Relaxed structures from a DFT study of Ta(CH3)3Cl2 adsorbed on Si-terminated TaSi2(10-12) precovered with 6.5 CH3 per nm²

They can include metastable forms and reference structures, such as a clean host or a free molecule. Learned potentials proposed many of the starting structures, and made any amorphous part.

A slab (C13Cl2H39Si60Ta28), relaxed in rev-vdW-DF2 with the first 45 atoms held:
142
Lattice="14.3049 0 0 -4.6427 10.6756 0 0 0 27.5" pbc="T T F"
Si 10.787 1.638 6
Si 6.519 2.264 6.038
Si -0.298 5.197 6
Si 9.74 5.822 6.038
Si 2.923 8.755 6
Si -1.344 9.381 6.038
Si 13.721 0.529 6.488
Si 2.636 4.087 6.488
Si 5.857 7.646 6.488
Ta 8.317 0.564 6.88
Si 4.068 1.101 6.86
Ta 11.538 4.123 6.88
Si 7.289 4.66 6.86
Ta 0.454 7.681 6.88
Si 10.509 8.218 6.86
Ta 0.257 3.004 7.31
Ta 3.478 6.563 7.31
Ta 6.698 10.121 7.31
Ta 1.67 0.107 7.74
Ta 4.891 3.665 7.74
Ta 8.112 7.224 7.74
Si 9.069 3.049 7.759
Si -2.015 6.607 7.759
Si 1.205 10.166 7.759
Si 12.182 1.921 8.132
Si 1.098 5.48 8.132
Si 4.319 9.038 8.132
Si 6.761 2.045 8.581
Si 2.493 2.671 8.62
Si 9.981 5.604 8.581
Si 5.714 6.229 8.62
Si -1.103 9.162 8.581
Si 8.935 9.788 8.62
Si 9.695 0.936 9.069
Si -1.389 4.494 9.069
Si 1.831 8.053 9.069
Si 0.042 1.508 9.442
Si 3.263 5.067 9.442
Si 6.483 8.625 9.442
Ta 4.291 0.971 9.461
Ta 7.512 4.53 9.461
Ta 10.733 8.088 9.461
Ta 10.536 3.411 9.891
Ta -0.548 6.97 9.891
Ta 2.672 10.528 9.891
Ta 4.095 7.641 10.245
Si 5.097 3.446 10.342
Ta 0.87 4.077 10.296
Si -2.826 10.572 10.311
Ta 11.969 0.504 10.373
Si 8.282 7.004 10.356
Si 8.164 2.32 10.708
Si 11.377 5.878 10.709
Si 0.31 9.429 10.662
Si 4.917 10.22 11.129
Si 2.695 2.447 11.205
Si 12.765 3.133 11.164
Si 5.906 5.966 11.211
Si 1.694 6.617 11.253
Si 9.139 9.594 11.389
Si 8.935 4.881 11.699
Si 5.707 1.351 11.8
Si -2.255 8.511 11.762
Ta 0.305 1.487 11.933
Ta 6.666 8.55 11.912
Ta 3.504 4.918 11.985
Si 10.363 1.881 12.114
Si -0.701 5.485 12.149
Si 2.476 9.002 12.128
Ta 3.363 0.224 12.335
Ta 6.626 3.756 12.528
Ta 9.683 7.334 12.559
Ta 7.974 0.785 12.775
Si 4.219 7.273 12.754
Ta 0.031 8.03 12.774
Si 1.01 3.955 12.941
Ta 11.166 4.441 12.925
Si 12.354 0.715 13.012
Si 4.164 2.734 13.112
Si 7.151 6.51 13.236
Si -3.612 10.065 13.33
Si -2.203 6.787 13.485
Si 4.583 9.284 13.75
Si 1.02 10.271 13.677
Si -1.064 2.946 13.781
Si 8.936 2.85 13.774
H 0.666 6.56 14.167
H 3.172 0.673 14.431
H 6.057 3.158 14.412
Si 2.591 5.19 14.354
C 3.445 1.767 14.59
H 2.102 7.658 14.626
Ta 8.555 5.106 14.715
H 7.734 9.465 14.667
C 7.442 10.525 14.69
C 1.56 6.724 14.827
H 8.154 0.578 14.927
H 2.496 2.229 14.892
H -0.644 8.291 14.981
H 6.397 10.596 15.003
C 6.652 3.884 15.082
H 5.553 6.435 15.124
C 6.618 6.708 15.108
Cl 9.52 7.423 15.105
C -1.458 7.521 15.078
C 8.763 1.505 15.155
C -3.651 10.247 15.245
H 6.762 7.777 15.286
H 12.704 0.359 15.441
H 0.966 0.653 15.427
H 4.137 1.727 15.441
Cl 10.942 4.616 15.429
H 9.74 1.15 15.501
H 5.859 4.503 15.52
H -2.263 8.027 15.621
C 1.042 10.426 15.603
C -0.734 2.872 15.671
H -1.068 6.702 15.696
C 4.462 8.983 15.673
H -2.728 9.862 15.698
H 6.941 3.15 15.846
H 9.804 9.789 15.757
H 0.204 2.352 15.907
H 1.184 6.741 15.861
H 4.138 7.954 15.879
H 6.057 0.716 15.977
H 8.231 1.951 16.005
H -0.653 3.908 16.036
H 7.082 6.197 15.976
H 1.702 9.637 15.995
H 0.04 10.252 16.023
H 3.82 3.782 16.13
C 3.056 4.563 16.091
H 3.741 9.667 16.139
H 12.746 2.398 16.223
H 5.423 9.136 16.184
H 2.16 4.219 16.633
H 3.444 5.441 16.637
C 8.471 4.941 16.985
H 8.852 3.934 17.229
H 7.477 5.023 17.458
H 9.139 5.663 17.483

A slab (C13Cl2H39Si60Ta28), relaxed in rev-vdW-DF2 with the first 45 atoms held:
142
Lattice="14.3049 0 0 -4.6427 10.6756 0 0 0 27.5" pbc="T T F"
Si 10.787 1.638 6
Si 6.519 2.264 6.038
Si -0.298 5.197 6
Si 9.74 5.822 6.038
Si 2.923 8.755 6
Si -1.344 9.381 6.038
Si 13.721 0.529 6.488
Si 2.636 4.087 6.488
Si 5.857 7.646 6.488
Ta 8.317 0.564 6.88
Si 4.068 1.101 6.86
Ta 11.538 4.123 6.88
Si 7.289 4.66 6.86
Ta 0.454 7.681 6.88
Si 10.509 8.218 6.86
Ta 0.257 3.004 7.31
Ta 3.478 6.563 7.31
Ta 6.698 10.121 7.31
Ta 1.67 0.107 7.74
Ta 4.891 3.665 7.74
Ta 8.112 7.224 7.74
Si 9.069 3.049 7.759
Si -2.015 6.607 7.759
Si 1.205 10.166 7.759
Si 12.182 1.921 8.132
Si 1.098 5.48 8.132
Si 4.319 9.038 8.132
Si 6.761 2.045 8.581
Si 2.493 2.671 8.62
Si 9.981 5.604 8.581
Si 5.714 6.229 8.62
Si -1.103 9.162 8.581
Si 8.935 9.788 8.62
Si 9.695 0.936 9.069
Si -1.389 4.494 9.069
Si 1.831 8.053 9.069
Si 0.042 1.508 9.442
Si 3.263 5.067 9.442
Si 6.483 8.625 9.442
Ta 4.291 0.971 9.461
Ta 7.512 4.53 9.461
Ta 10.733 8.088 9.461
Ta 10.536 3.411 9.891
Ta -0.548 6.97 9.891
Ta 2.672 10.528 9.891
Si 5.058 3.453 10.315
Ta 0.875 4.09 10.277
Si 8.27 7.013 10.306
Ta 4.079 7.621 10.261
Si -2.831 10.582 10.324
Ta 11.962 0.535 10.393
Si 8.137 2.331 10.679
Si 11.401 5.868 10.699
Si 0.307 9.435 10.687
Si 12.799 3.124 11.107
Si 1.692 6.644 11.129
Si 2.705 2.467 11.228
Si 4.943 10.215 11.172
Si 5.909 6.02 11.27
Si 9.074 9.63 11.426
Si 5.646 1.375 11.767
Si 8.876 4.919 11.79
Si -2.229 8.504 11.791
Ta 0.307 1.477 11.957
Ta 3.471 4.971 11.972
Ta 6.666 8.484 11.987
Si 10.275 1.887 12.06
Si -0.722 5.471 12.139
Si 2.511 8.995 12.159
Ta 3.306 0.255 12.39
Ta 6.533 3.795 12.406
Ta 9.735 7.334 12.353
Ta 7.917 0.828 12.773
Si 1.153 4.016 12.845
Ta 11.213 4.346 12.812
Si 4.261 7.356 12.849
Ta 0.077 7.956 12.787
Si 12.314 1.288 13.196
Si 4.143 2.791 13.201
Si 7.381 6.337 13.232
Si -3.695 9.987 13.305
Si 0.973 10.285 13.543
Si 8.85 3.125 13.552
Si -2.278 6.746 13.572
Si 1.968 6.376 13.744
Si 4.831 9.557 13.726
Si -0.857 3.338 13.924
H 3.027 0.766 14.547
H 6.212 4.262 14.517
C 3.359 1.843 14.69
C 6.604 5.321 14.681
C 11.873 0.6 14.927
H 7.603 0.832 14.873
H 10.857 4.364 14.883
H -0.187 7.917 14.861
H 7.225 10.176 14.919
C 6.548 0.402 15.023
H 2.436 2.364 14.986
C 9.846 3.835 15.028
H 5.703 5.858 15.02
C -1.217 7.43 15.03
H 10.876 0.944 15.237
C -4.089 9.708 15.158
H 9.157 9.444 15.277
H 5.994 1.236 15.471
H 4.052 1.795 15.543
H 7.306 5.208 15.518
H 9.264 4.591 15.568
C 2.304 5.996 15.596
H -1.744 8.188 15.621
H -3.5 8.9 15.608
C 4.759 9.121 15.607
H 12.62 0.935 15.661
H 10.101 3.015 15.716
H 2.896 5.076 15.716
H -0.965 6.573 15.672
H -3.897 10.635 15.725
C -0.502 3.26 15.804
H 5.484 8.329 15.848
H 2.085 10.299 15.778
H 3.752 8.76 15.866
H 2.862 6.829 16.05
H 0.207 2.457 16.061
H -0.06 4.215 16.127
H 1.361 5.886 16.155
H 4.978 9.999 16.234
H 8.031 7.516 16.341
H 12.876 3.106 16.377
H 10.997 6.188 16.62
C 7.856 7.796 17.398
H 7.878 8.892 17.471
C 11.083 5.991 17.707
H 6.853 7.436 17.681
H 11.141 4.902 17.85
H -2.291 6.455 18.064
Cl 8.223 4.823 18.305
Ta 9.341 6.852 18.631
Cl -3.814 8.862 18.842
C 9.066 6.769 20.755
H 8.47 5.907 21.081
H 8.572 7.694 21.097
H 10.055 6.723 21.243

A slab (C13Cl2H39Si60Ta28), relaxed in rev-vdW-DF2 with the first 45 atoms held:
142
Lattice="14.3049 0 0 -4.6427 10.6756 0 0 0 27.5" pbc="T T F"
Si 10.787 1.638 6
Si 6.519 2.264 6.038
Si -0.298 5.197 6
Si 9.74 5.822 6.038
Si 2.923 8.755 6
Si -1.344 9.381 6.038
Si 13.721 0.529 6.488
Si 2.636 4.087 6.488
Si 5.857 7.646 6.488
Ta 8.317 0.564 6.88
Si 4.068 1.101 6.86
Ta 11.538 4.123 6.88
Si 7.289 4.66 6.86
Ta 0.454 7.681 6.88
Si 10.509 8.218 6.86
Ta 0.257 3.004 7.31
Ta 3.478 6.563 7.31
Ta 6.698 10.121 7.31
Ta 1.67 0.107 7.74
Ta 4.891 3.665 7.74
Ta 8.112 7.224 7.74
Si 9.069 3.049 7.759
Si -2.015 6.607 7.759
Si 1.205 10.166 7.759
Si 12.182 1.921 8.132
Si 1.098 5.48 8.132
Si 4.319 9.038 8.132
Si 6.761 2.045 8.581
Si 2.493 2.671 8.62
Si 9.981 5.604 8.581
Si 5.714 6.229 8.62
Si -1.103 9.162 8.581
Si 8.935 9.788 8.62
Si 9.695 0.936 9.069
Si -1.389 4.494 9.069
Si 1.831 8.053 9.069
Si 0.042 1.508 9.442
Si 3.263 5.067 9.442
Si 6.483 8.625 9.442
Ta 4.291 0.971 9.461
Ta 7.512 4.53 9.461
Ta 10.733 8.088 9.461
Ta 10.536 3.411 9.891
Ta -0.548 6.97 9.891
Ta 2.672 10.528 9.891
Si 5.062 3.467 10.312
Ta 0.877 4.092 10.281
Si 8.27 7.014 10.306
Ta 4.079 7.621 10.26
Si -2.837 10.576 10.297
Ta 11.96 0.53 10.393
Si 8.139 2.326 10.675
Si 11.401 5.865 10.698
Si 0.316 9.431 10.679
Si 12.807 3.116 11.103
Si 1.689 6.645 11.129
Si 4.936 10.213 11.174
Si 2.711 2.492 11.264
Si 5.911 6.027 11.264
Si 9.07 9.631 11.442
Si 5.642 1.386 11.771
Si 8.881 4.921 11.787
Si -2.24 8.495 11.795
Ta 0.337 1.476 11.973
Ta 3.483 4.985 11.963
Ta 6.663 8.489 11.992
Si 10.276 1.883 12.059
Si -0.719 5.471 12.132
Si 2.498 9.005 12.172
Ta 3.299 0.243 12.312
Ta 6.537 3.803 12.391
Ta 9.731 7.33 12.353
Ta 7.908 0.833 12.777
Ta 11.218 4.339 12.807
Si 4.258 7.364 12.849
Ta 0.071 7.963 12.782
Si 1.16 4.033 12.857
Si 12.325 1.235 13.174
Si 7.378 6.333 13.227
Si 4.147 2.811 13.26
Si -3.664 9.98 13.296
Si 8.854 3.126 13.546
Si 0.925 10.311 13.546
Si -2.273 6.731 13.563
Si 1.972 6.402 13.744
Si 4.815 9.563 13.73
Si -0.858 3.308 13.912
H 6.215 4.249 14.499
C 6.603 5.309 14.674
C 11.893 0.542 14.905
H 7.57 0.859 14.873
H 10.862 4.353 14.883
H -0.243 7.967 14.869
H 7.349 10.123 14.929
C 6.512 0.435 15.017
C 9.855 3.817 15.028
H 5.701 5.842 15.016
C -1.244 7.427 15.034
C 3.613 2.443 15.079
H 10.86 0.805 15.176
H 2.576 2.788 15.207
C -3.886 9.685 15.179
H 3.651 1.379 15.355
H 5.951 1.268 15.457
H 7.307 5.193 15.509
H 10.191 8.646 15.456
H 9.606 10.324 15.546
H 9.274 4.561 15.587
C 2.301 6.053 15.601
H -1.819 8.151 15.623
C 4.736 9.121 15.608
H 12.574 0.971 15.655
H 10.117 2.983 15.698
H 3.061 5.272 15.746
H -0.959 6.575 15.67
H -2.964 9.999 15.697
H 4.255 3.007 15.778
C -0.5 3.211 15.792
H 5.447 8.316 15.847
H 2.038 10.331 15.774
H 3.723 8.774 15.863
H 0.209 2.404 16.038
H -0.054 4.163 16.119
H 1.375 5.737 16.108
H 2.648 6.975 16.092
H 4.967 9.991 16.241
H 8.047 7.558 16.282
H 12.88 3.06 16.368
H 10.997 6.149 16.638
C 7.896 7.881 17.33
H 7.958 8.978 17.362
H 6.882 7.569 17.633
C 11.082 6.016 17.734
H 11.135 4.937 17.94
H -2.292 6.498 18.064
Cl 8.192 4.911 18.267
Ta 9.335 6.925 18.606
Cl -3.794 8.914 18.846
C 8.999 6.855 20.722
H 8.366 6.014 21.034
H 8.53 7.797 21.053
H 9.974 6.774 21.234

A slab (C13Cl2H39Si60Ta28), relaxed in rev-vdW-DF2 with the first 45 atoms held:
142
Lattice="14.3049 0 0 -4.6427 10.6756 0 0 0 27.5" pbc="T T F"
Si 10.787 1.638 6
Si 6.519 2.264 6.038
Si -0.298 5.197 6
Si 9.74 5.822 6.038
Si 2.923 8.755 6
Si -1.344 9.381 6.038
Si 13.721 0.529 6.488
Si 2.636 4.087 6.488
Si 5.857 7.646 6.488
Ta 8.317 0.564 6.88
Si 4.068 1.101 6.86
Ta 11.538 4.123 6.88
Si 7.289 4.66 6.86
Ta 0.454 7.681 6.88
Si 10.509 8.218 6.86
Ta 0.257 3.004 7.31
Ta 3.478 6.563 7.31
Ta 6.698 10.121 7.31
Ta 1.67 0.107 7.74
Ta 4.891 3.665 7.74
Ta 8.112 7.224 7.74
Si 9.069 3.049 7.759
Si -2.015 6.607 7.759
Si 1.205 10.166 7.759
Si 12.182 1.921 8.132
Si 1.098 5.48 8.132
Si 4.319 9.038 8.132
Si 6.761 2.045 8.581
Si 2.493 2.671 8.62
Si 9.981 5.604 8.581
Si 5.714 6.229 8.62
Si -1.103 9.162 8.581
Si 8.935 9.788 8.62
Si 9.695 0.936 9.069
Si -1.389 4.494 9.069
Si 1.831 8.053 9.069
Si 0.042 1.508 9.442
Si 3.263 5.067 9.442
Si 6.483 8.625 9.442
Ta 4.291 0.971 9.461
Ta 7.512 4.53 9.461
Ta 10.733 8.088 9.461
Ta 10.536 3.411 9.891
Ta -0.548 6.97 9.891
Ta 2.672 10.528 9.891
Si 5.058 3.452 10.315
Ta 0.876 4.09 10.276
Si 8.271 7.013 10.304
Ta 4.079 7.623 10.262
Si -2.83 10.582 10.325
Ta 11.962 0.534 10.392
Si 8.138 2.329 10.681
Si 11.401 5.868 10.697
Si 0.306 9.434 10.689
Si 12.8 3.122 11.106
Si 1.691 6.645 11.131
Si 2.707 2.468 11.23
Si 4.94 10.215 11.173
Si 5.906 6.019 11.263
Si 9.076 9.63 11.424
Si 5.647 1.374 11.771
Si 8.878 4.918 11.786
Si -2.228 8.504 11.793
Ta 0.309 1.477 11.957
Ta 3.471 4.971 11.972
Ta 6.665 8.488 11.983
Si 10.276 1.886 12.062
Si -0.721 5.47 12.14
Si 2.51 8.995 12.16
Ta 3.305 0.255 12.393
Ta 6.534 3.797 12.406
Ta 9.736 7.334 12.35
Ta 7.919 0.827 12.778
Si 1.154 4.016 12.845
Ta 11.212 4.346 12.806
Ta 0.076 7.953 12.791
Si 4.261 7.359 12.851
Si 12.316 1.266 13.189
Si 4.147 2.793 13.202
Si 7.38 6.341 13.213
Si -3.7 9.986 13.31
Si 0.973 10.28 13.548
Si 8.854 3.127 13.555
Si -2.284 6.74 13.569
Si 1.97 6.376 13.748
Si 4.841 9.558 13.732
Si -0.86 3.327 13.913
H 6.209 4.264 14.508
H 3.025 0.778 14.555
C 3.367 1.852 14.698
C 6.612 5.321 14.658
C 11.887 0.585 14.923
H 7.604 0.828 14.878
H 10.882 4.358 14.875
H -0.204 7.886 14.881
H 7.269 10.162 14.928
C 6.554 0.385 15.03
H 2.451 2.381 15
C 9.862 3.845 15.024
H 5.73 5.863 15.035
C -1.232 7.397 15.043
H 10.88 0.909 15.225
C -4.103 9.718 15.168
H 9.206 9.272 15.293
H 5.998 1.207 15.498
H 4.067 1.8 15.545
H 7.351 5.204 15.462
H 9.301 4.624 15.556
C 2.311 5.992 15.597
H -1.763 8.144 15.644
C 4.795 9.119 15.613
H 0.557 0.016 15.684
H 12.62 0.947 15.657
H 10.11 3.034 15.725
H 2.916 5.08 15.714
H -0.984 6.528 15.672
H -3.382 9.053 15.659
C -0.505 3.255 15.794
H 5.536 8.339 15.848
H 2.104 10.271 15.771
H 3.802 8.732 15.886
H 0.193 2.444 16.056
H -0.046 4.205 16.109
H 2.861 6.828 16.056
H 1.371 5.868 16.157
H 5.001 9.999 16.241
H 12.872 3.119 16.372
H 9.077 6.694 16.621
H 7.523 7.57 16.766
H 7.605 3.083 16.919
H 5.881 3.511 17.16
C 8.283 7.002 17.322
C 6.869 3.474 17.641
H 8.749 7.684 18.06
Cl 5.31 6.203 18.232
H 6.822 2.759 18.484
Ta 7.468 5.374 18.475
Cl 9.624 4.517 18.716
C 7.291 5.648 20.597
H 7.016 6.695 20.808
H 6.471 5.009 20.968
H 8.21 5.401 21.143

A slab (C13Cl2H39Si60Ta28), relaxed in rev-vdW-DF2 with the first 45 atoms held:
142
Lattice="14.3049 0 0 -4.6427 10.6756 0 0 0 27.5" pbc="T T F"
Si 10.787 1.638 6
Si 6.519 2.264 6.038
Si -0.298 5.197 6
Si 9.74 5.822 6.038
Si 2.923 8.755 6
Si -1.344 9.381 6.038
Si 13.721 0.529 6.488
Si 2.636 4.087 6.488
Si 5.857 7.646 6.488
Ta 8.317 0.564 6.88
Si 4.068 1.101 6.86
Ta 11.538 4.123 6.88
Si 7.289 4.66 6.86
Ta 0.454 7.681 6.88
Si 10.509 8.218 6.86
Ta 0.257 3.004 7.31
Ta 3.478 6.563 7.31
Ta 6.698 10.121 7.31
Ta 1.67 0.107 7.74
Ta 4.891 3.665 7.74
Ta 8.112 7.224 7.74
Si 9.069 3.049 7.759
Si -2.015 6.607 7.759
Si 1.205 10.166 7.759
Si 12.182 1.921 8.132
Si 1.098 5.48 8.132
Si 4.319 9.038 8.132
Si 6.761 2.045 8.581
Si 2.493 2.671 8.62
Si 9.981 5.604 8.581
Si 5.714 6.229 8.62
Si -1.103 9.162 8.581
Si 8.935 9.788 8.62
Si 9.695 0.936 9.069
Si -1.389 4.494 9.069
Si 1.831 8.053 9.069
Si 0.042 1.508 9.442
Si 3.263 5.067 9.442
Si 6.483 8.625 9.442
Ta 4.291 0.971 9.461
Ta 7.512 4.53 9.461
Ta 10.733 8.088 9.461
Ta 10.536 3.411 9.891
Ta -0.548 6.97 9.891
Ta 2.672 10.528 9.891
Si 5.063 3.467 10.314
Ta 0.875 4.093 10.272
Si 8.268 7.009 10.303
Ta 4.077 7.621 10.259
Si -2.827 10.573 10.291
Ta 11.952 0.512 10.371
Si 8.169 2.321 10.687
Si 11.404 5.88 10.678
Si 0.318 9.431 10.68
Si 12.797 3.093 11.127
Si 1.684 6.642 11.135
Si 4.919 10.211 11.159
Si 2.692 2.493 11.28
Si 5.903 6.032 11.258
Si 9.114 9.611 11.37
Si 5.654 1.385 11.769
Si 8.87 4.925 11.77
Si -2.228 8.492 11.792
Ta 0.316 1.452 11.978
Ta 3.478 4.984 11.969
Ta 6.686 8.531 11.998
Si 10.363 1.876 12.146
Si -0.73 5.466 12.15
Si 2.503 9.005 12.179
Ta 3.303 0.244 12.308
Ta 9.739 7.339 12.349
Ta 6.533 3.808 12.39
Ta 7.923 0.835 12.782
Ta 11.183 4.399 12.769
Si 4.268 7.361 12.845
Ta 0.076 7.966 12.79
Si 1.12 4.003 12.859
Si 12.342 0.6 13.083
Si 7.373 6.342 13.197
Si 4.143 2.8 13.263
Si -3.674 9.954 13.294
Si 8.874 3.14 13.538
Si -2.273 6.735 13.57
Si 0.931 10.317 13.551
Si 1.935 6.357 13.745
Si 4.809 9.56 13.736
Si -1.012 3.078 13.762
H 6.201 4.263 14.487
C 6.613 5.316 14.646
C 12.008 0.261 14.948
H 7.573 0.883 14.875
H 10.883 4.376 14.853
H -0.276 7.972 14.902
C 6.522 0.441 15.02
C 9.87 3.855 15.015
H 5.737 5.86 15.034
C 3.608 2.485 15.093
C -1.238 7.368 15.059
H 11.001 0.618 15.211
H 2.548 2.764 15.191
C -3.81 9.745 15.198
H 7.428 9.86 15.159
H 3.717 1.441 15.42
H 7.357 5.189 15.444
H 5.956 1.266 15.47
H 9.967 8.843 15.537
H 12.739 0.784 15.576
H 9.307 4.615 15.571
C 2.266 6.006 15.602
H -0.904 6.487 15.628
C 4.719 9.107 15.612
H -2.789 9.746 15.608
H -4.319 10.629 15.606
H 10.137 3.029 15.693
C -0.662 3.058 15.655
H -1.833 8.019 15.709
H 4.196 3.13 15.769
H 3.196 5.438 15.752
H 3.743 8.648 15.837
H 2.062 10.334 15.772
H 0.125 2.345 15.947
H -0.319 4.07 15.928
H 5.5 8.376 15.876
H 1.437 5.425 16.038
H 12.735 2.851 16.242
H 2.341 6.953 16.16
H 4.837 9.994 16.253
H 9.119 6.704 16.559
H 7.548 7.553 16.676
H 7.756 3.126 16.962
H 6.028 3.43 17.328
C 8.326 7.031 17.252
C 7.05 3.478 17.732
H 8.784 7.759 17.951
Cl 5.388 6.181 18.202
Ta 7.571 5.431 18.483
H 7.121 2.778 18.586
Cl 9.762 4.677 18.74
C 7.387 5.79 20.591
H 7.142 6.853 20.756
H 6.546 5.192 20.983
H 8.296 5.54 21.153

A slab (C10H30Si60Ta27), relaxed in rev-vdW-DF2 with the first 45 atoms held:
127
Lattice="14.3049 0 0 -4.6427 10.6756 0 0 0 27.5" pbc="T T F"
Si 10.787 1.638 6
Si 6.519 2.264 6.038
Si -0.298 5.197 6
Si 9.74 5.822 6.038
Si 2.923 8.755 6
Si -1.344 9.381 6.038
Si 13.721 0.529 6.488
Si 2.636 4.087 6.488
Si 5.857 7.646 6.488
Ta 8.317 0.564 6.88
Si 4.068 1.101 6.86
Ta 11.538 4.123 6.88
Si 7.289 4.66 6.86
Ta 0.454 7.681 6.88
Si 10.509 8.218 6.86
Ta 0.257 3.004 7.31
Ta 3.478 6.563 7.31
Ta 6.698 10.121 7.31
Ta 1.67 0.107 7.74
Ta 4.891 3.665 7.74
Ta 8.112 7.224 7.74
Si 9.069 3.049 7.759
Si -2.015 6.607 7.759
Si 1.205 10.166 7.759
Si 12.182 1.921 8.132
Si 1.098 5.48 8.132
Si 4.319 9.038 8.132
Si 6.761 2.045 8.581
Si 2.493 2.671 8.62
Si 9.981 5.604 8.581
Si 5.714 6.229 8.62
Si -1.103 9.162 8.581
Si 8.935 9.788 8.62
Si 9.695 0.936 9.069
Si -1.389 4.494 9.069
Si 1.831 8.053 9.069
Si 0.042 1.508 9.442
Si 3.263 5.067 9.442
Si 6.483 8.625 9.442
Ta 4.291 0.971 9.461
Ta 7.512 4.53 9.461
Ta 10.733 8.088 9.461
Ta 10.536 3.411 9.891
Ta -0.548 6.97 9.891
Ta 2.672 10.528 9.891
Si 5.058 3.452 10.315
Ta 0.876 4.09 10.276
Si 8.27 7.013 10.304
Ta 4.079 7.623 10.262
Si -2.83 10.582 10.324
Ta 11.962 0.535 10.392
Si 8.137 2.33 10.681
Si 11.401 5.868 10.697
Si 0.307 9.434 10.688
Si 12.8 3.123 11.106
Si 1.692 6.643 11.129
Si 2.706 2.467 11.229
Si 4.941 10.215 11.172
Si 5.907 6.02 11.269
Si 9.076 9.63 11.422
Si 5.648 1.373 11.77
Si 8.876 4.919 11.789
Si -2.228 8.504 11.791
Ta 0.308 1.477 11.957
Ta 3.472 4.971 11.972
Ta 6.666 8.487 11.984
Si 10.275 1.888 12.062
Si -0.721 5.47 12.138
Si 2.509 8.995 12.157
Ta 9.736 7.335 12.349
Ta 3.305 0.254 12.393
Ta 6.534 3.796 12.407
Ta 7.92 0.826 12.778
Si 1.155 4.016 12.845
Ta 11.212 4.347 12.808
Ta 0.076 7.953 12.789
Si 4.258 7.362 12.851
Si 12.315 1.274 13.188
Si 4.147 2.792 13.2
Si 7.381 6.342 13.224
Si -3.701 9.985 13.308
Si 0.974 10.279 13.545
Si 8.852 3.129 13.557
Si -2.282 6.742 13.566
Si 1.971 6.38 13.743
Si 4.847 9.559 13.731
Si -0.858 3.33 13.913
H 3.021 0.772 14.549
H 6.233 4.278 14.538
C 3.365 1.846 14.693
C 6.609 5.343 14.689
C 11.884 0.595 14.923
H 7.604 0.828 14.877
H 10.861 4.373 14.885
H -0.195 7.883 14.874
H 7.252 10.173 14.926
C 6.556 0.382 15.029
H 2.448 2.375 14.994
C 9.85 3.846 15.037
H 5.706 5.878 15.021
C -1.23 7.407 15.037
H 10.881 0.93 15.229
C -4.113 9.7 15.162
H 9.173 9.305 15.273
H 5.995 1.2 15.497
H 4.062 1.792 15.541
H 7.322 5.257 15.521
H 9.274 4.611 15.574
C 2.31 6 15.595
H -1.755 8.167 15.627
H -3.431 8.987 15.638
C 4.815 9.12 15.615
H 12.624 0.946 15.655
H 10.106 3.024 15.722
H 2.968 5.124 15.71
H -0.99 6.544 15.677
H -4.048 10.66 15.701
C -0.501 3.254 15.794
H 5.584 8.367 15.849
H 2.108 10.265 15.767
H 3.833 8.705 15.887
H 0.216 2.459 16.05
H -0.067 4.213 16.115
H 1.371 5.811 16.138
H 2.798 6.866 16.068
H 4.993 10.008 16.239
H 12.88 3.091 16.37
